First-principles data

## CaMg2Ag4 (space group I4/mmm)
LDA results
cell volume per atom: 18.9 Å^3/atom